{"formula": "TlCsH2", "sg": "R-3m", "xc": "revTPSS", "remark": "doubtful: it includes the strain energy of another functional's geometry", "ΔH_f [eV per atom]": 0.2}